Simulation summary

[rev-vdW-DF2//r²SCAN+rVV10] NH2 on fluorinated α-Al2O3(0001), bridging F density 15.3 × 10¹⁴ cm⁻², intact molecule, surface coverage 0.73 nm^-2 (remark: not checked against measurements): adsorption energy (negative if bound) = -0.12 eV
[ωB97X-D3(BJ)] reactant complex of the gas-phase ligand exchange CoCp2 + AlCl3 → CoCpCl + AlCpCl2, 2S+1 = 2: Co-C distance (bond that the reaction breaks) = 2.07 Å, Co-C Mayer bond order (bond that the reaction breaks) = 2.06, Al-Cl distance (bond that the reaction breaks) = 2.11 Å, Al-Cl Mayer bond order (bond that the reaction breaks) = 1.14, Co-Cl distance (bond that the reaction forms) = 4.98 Å, Co-Cl Mayer bond order (bond that the reaction forms) = 0.00
[r²SCAN+rVV10] wurtzite AlN with Ca on 4.17% of the cation sites and Si on 4.17% of the cation sites, stress-free, one quasi-random Al44Ca2Si2N48 cell, single domain (remark: this method missed its lab check): piezoelectric constant d33 = 5.5 pm/V, piezoelectric constant d31 = -2.3 pm/V, piezoelectric constant d15 = -3.0 pm/V, piezoelectric constant d33,f of a clamped film (along c) = 4.09 pm/V
[r²SCAN ΔSCF on r²SCAN+rVV10 geometries] OH-terminated α-cristobalite SiO2(101) bearing 4.9 single Si–OH groups per square nanometer, C atom (bonded to 3 H and C; one of 3 alike) of intact adsorbed AlEt3, surface coverage 0.61 nm⁻² (remark: its lab check passed, but had no case like this): core-level C 1s binding energy (from the vacuum level of the adsorbate-free surface, calibrated to one measured line) = 289.44 eV
[r²SCAN with half a core hole] InGaZnO4 in the amorphous phase, O atom (of a hydroxyl; neighbours Ga at 1.90 Å (which has 4 O), In at 2.17 Å (5 O); H at 0.981 Å; 0.98 Å from the defect) at interstitial H (charge +1; as a hydroxyl; nearest metals Ga at 2.5 Å, Ga at 2.6 Å, In at 2.6 Å, Ga at 2.9 Å and Zn at 3.1 Å) (remark: such values missed their lab check; a learned potential made the glass): shift of the onset of the O K-edge absorption (relative to the same atom without the defect) = 2.96 eV, shift of the centroid of the O K-edge absorption (relative to the same atom without the defect) = 1.60 eV
[r²SCAN] amorphous SiOₓ (x = 1.5) containing one interstitial In atom, most stable site in each amorphous cell, cell-averaged (remark: not checked against measurements; the glass is a bond-switching model): transition level above valence band (+1/0) = 2.06 eV
[r²SCAN with semicore states] amorphous In-Ga-Zn oxide (In:Ga:Zn = 4:2:3), Zn atom (bonded to 5 O at 1.97 to 2.26 Å), defect-free, quenched sample 4 (remark: such values missed their lab check; a learned potential made the glass): quadrupole coupling C_Q of ⁶⁷Zn = 14.0 MHz
[r²SCAN + a Boltzmann size-effect model] MoPt (space group No. 51), J ∥ [100] on (010), single crystal, Fuchs-Sondheimer-type diffuse surfaces with p = 0 (remark: not checked against measurements; its bulk resistivity comes from a calculation that missed its lab check): thin-film resistivity at 295 K (5 nm thick) = 21.6 μΩ cm, thin-film resistivity at 295 K (10 nm thick) = 18.9 μΩ cm, thin-film resistivity at 295 K (20 nm thick) = 17.4 μΩ cm
[r²SCAN+rVV10] hydrogen-passivated Si0.5Ge0.5(100)-2×1 surface with a single H bonded to every dimer atom, etch step (*Ge)2Si(OH)2 + H2O(g) → (*Ge)Si(OH)3 + *GeH (H2O breaking the Si-Ge back bond; once the site has reacted with 1 H2O), cleavage of the 2.38 Å bond of the Si initially coordinated by O at 1.64 and 1.65 Å and Ge at 2.38 and 2.39 Å, cell area 1.22 nm² (remark: one random arrangement of the alloy): Si-O distance at the transition state (a bond that the reaction forms) = 1.81 Å, Ge-H distance at the transition state (a bond that the reaction forms) = 2.33 Å, O-H distance at the transition state (a bond that the reaction breaks) = 0.98 Å, Si-Ge distance at the transition state (a bond that the reaction breaks) = 3.14 Å
[r²SCAN + one-dimensional multiphonon theory with HSE06 coupling] 4H-SiC (space group No. 186), H_i, net spin moment: 0 μB for charge +1, 1 μB for charge 0 (remark: a lower electronic state was found; one charge is never the lowest (negative U); one vibration describes it poorly; from an extrapolated curve; other routes probably dominate; such values missed their lab check badly, and real capture can be far faster): direct multiphonon capture cross-section at 300 K (electron capture at charge +1) = 3.6e-16 cm²
[PBE0-D3(BJ)/SMD//B3LYP-D4 with no outer waters and a literature proton hydration energy] protolytic equilibrium [GeCl2(OH)2(H2O)] ⇌ [GeCl2(OH)3]⁻ + H⁺ in aqueous medium (remark: the same calculation in ωB97M-V/SMD missed its lab check; the method's mean absolute error on like measurements is 4.1 log units): pKa at 25 °C = -1.5
[r²SCAN + T-matrix and Boltzmann transport] rock-salt MgO, Li_i, defects of charge +1 at 1 × 10²⁰ cm⁻³, no scattering by free electrons or holes (remark: this method missed its lab check on dopants that give free carriers; the defect's scattering is probably a little low): mean phonon-defect scattering rate from the force-constant change alone (2 THz) = 2.8 ns⁻¹, mean phonon-defect scattering rate from the force-constant change alone (3 THz) = 16 ns⁻¹, mean phonon-defect scattering rate from the force-constant change alone (4 THz) = 50 ns⁻¹, mean phonon-defect scattering rate from the force-constant change alone (6 THz) = 99 ns⁻¹, mean phonon-defect scattering rate from the force-constant change alone (8 THz) = 140 ns⁻¹, mean phonon-defect scattering rate from the force-constant change alone (12 THz) = 190 ns⁻¹